{"compound": "MnSc6As2", "system": "slab model of the (10-10) surface, about 12 Å thick (on the ordered crystal's own axes), with Ti for the outermost Sc", "method": "DFT-HSE06", "density of states within about 0.2 eV of the Fermi level [states/eV per atom]": 0.317, "spin polarisation near the Fermi level [%]": -4.97, "largest spin moment on one atom [μB]": 3.335}
{"compound": "(100)-oriented Sn2Nb2ZrHf surface", "space_group": "I4mm, tetragonal", "system": "4.0 Å film", "method": "DFT-HSE06", "density of states within about 0.2 eV of the Fermi level [states/eV per atom]": 0.986}
{"compound": "(001)-oriented PtTa surface", "space_group": "Pmma, orthorhombic", "system": "14.9 Å film", "method": "r²SCAN+SOC", "density of states within about 0.2 eV of the Fermi level [states/eV per atom]": 0.794}
{"compound": "(110)-oriented AgTiZr surface", "space_group": "I4mm, tetragonal", "system": "8.7 Å film", "method": "DFT-r2SCAN", "density of states within about 0.2 eV of the Fermi level [states/eV per atom]": 1.308}